First-principles data

We ran DFT (r2SCAN) on CdGa4As4Se (Cm) (on the lattice of CdGa4P4Se) and found that its CBM effective mass is 0.08 m₀.
We ran DFT-PBEsol on ordered Si4Sn0.5Ge2.5C (Fmm2, orthorhombic) (+1.5% shear strain between [100] and [010]) and found that its density of states within about 0.4 eV of the Fermi energy is 0.168 states/eV per atom, its E(ε) − E(0) is 0.513 meV per atom and its stress in shear is 0.582 GPa.
We ran DFT-PBEsol on Co4Rh (I4/m, tetragonal) and found that its density is 10.05 g cm⁻³, its average nearest-neighbor distance ⟨dNN⟩ is 2.454 angstrom, its unit-cell edge length a is 5.616 angstrom, its unit-cell parameter c is 3.547 angstrom and its average of the 12 shortest interatomic distances from the Rh site is 2.523 angstrom.
When CoRuNi2 (Pmm2) (P4mm order) is calculated with DFT (r2SCAN) (remark: doubtful: it includes the strain energy of another functional's geometry), the energy per atom referenced to the Pmm2 atomic arrangement is 8.073 meV per atom.
We ran DFT (r2SCAN) on TaTi (P4/nmm, tetragonal) (+1.5% biaxial strain in the (100) plane) and found that its density of states within about 0.2 eV of the Fermi energy is 1.761 states/eV per atom, its avg. Fermi velocity vF is 3.316 10⁵ m/s, its E(ε) − E(0) is 3.631 meV per atom and its half-trace of the in-plane stress tensor (compression negative) is 2.214 GPa.
When NaSbSr (P6_3/mmc, hexagonal) is calculated with DFT (r2SCAN), the volume per atom is 32 A^3/atom.
We ran DFT-PBEsol on Ba2GaNbO6 (Fm-3m) and found that its Debye temperature from elastic constants is 512.8 K.
When Sr2Lu2O5 (P4/mmm) is calculated with DFT-PBEsol (remark: without LO-TO splitting), the highest-frequency Γ mode without LO–TO splitting is 741 1/cm.